Computed values

Q: What does PBEsol give for the band of the C-H stretch of CH2 bonded to two C (the higher in wavenumber of 2 such; one mode per cell) at the reacting site after the step Ru(chd)(CO)3 → Ru(chd)(CO)2* + CO (chd = 1,3-cyclohexadiene) on α-cristobalite SiO2(101) with 4.9 single silanols per nm² (1.6 nm² cell) (remark: not checked against measurements; the product may have lower forms)?
A: The infrared intensity (per cell, field normal to the surface) is 0.2 km/mol.